Calculated properties

rev-vdW-DF2 run on the reaction SiH2Cl2* → SiH2Cl* + Cl* on Ni-terminated δ-Ni2Si(100) (axes b < a < c) precovered with 13.4 Si per nm², 1.05 nm² cell (remark: the surface itself rearranges) finished: length of the breaking Si-Cl bond in the transition state = 2.17 Å, modulus of the imaginary harmonic frequency of the transition structure on a rigid slab = 81 cm-1, net Bader charge of the adsorbate at the transition state = -0.25 e, ZPE correction to E_a,fwd = -0.02 eV
rev-vdW-DF2 run on reaction SiH2Cl2* → SiH2Cl* + Cl* on Si-terminated IrSi(011) (axes b < a < c) precovered with 2.5 CH2CHCH2 per nm², lateral cell area: 1.57 nm² (remark: DFT didn't follow the whole path) finished: length of the breaking Si-Cl bond in the transition state = 2.12 Å, modulus of the imaginary harmonic frequency of the transition structure on a rigid slab = 77 cm-1, net Bader charge of the adsorbate at the transition state = -0.07 e, ZPE correction to E_a,fwd = -0.02 eV
rev-vdW-DF2 run on SiHCl3* → SiHCl2* + Cl* on the Si-terminated TaSi2(10-12) surface with 3.9 N(CH3)2/nm² preadsorbed, lateral cell area: 1.53 nm² (remark: the barrier may be too low, as DFT didn't follow the whole path) finished: length of the breaking Si-Cl bond in the transition state = 2.66 Å, modulus of the imaginary harmonic frequency of the transition structure on a rigid slab = 130 cm-1, net Bader charge of the adsorbate at the transition state = -0.72 e, ZPE correction to E_a,fwd = -0.07 eV
rev-vdW-DF2 run on elementary step Si2Cl6* → SiCl2SiCl3* + Cl* on the Si-terminated (10-12) surface of NbSi2 at a preadsorbed Si coverage of 13.7 nm⁻², lateral cell area: 1.53 nm² (remark: the layer has a lower arrangement that the search missed) finished: length of the breaking Si-Cl bond in the transition state = 2.21 Å, modulus of the imaginary harmonic frequency of the transition structure on a rigid slab = 42 cm-1, net Bader charge of the adsorbate at the transition state = -0.46 e, ZPE correction to E_a,fwd = -0.03 eV
rev-vdW-DF2 run on the reaction SiCl4* → SiCl3* + Cl* on Si-terminated CoSi2(111) precovered with 3.4 (Cp) per nm², 1.49 nm² cell (remark: the barrier may be too high, as the path starts above the reactants' lowest state; the surface itself rearranges; the layer rearranges into a higher form than its reference, and a lower one may exist; the search may have missed a lower arrangement of the layer; the barrier may be too low, as DFT didn't follow the whole path) finished: length of the breaking Si-Cl bond in the transition state = 2.76 Å, modulus of the imaginary harmonic frequency of the transition structure on a rigid slab = 55 cm-1, net Bader charge of the adsorbate at the transition state = -0.86 e, ZPE correction to E_a,fwd = -0.06 eV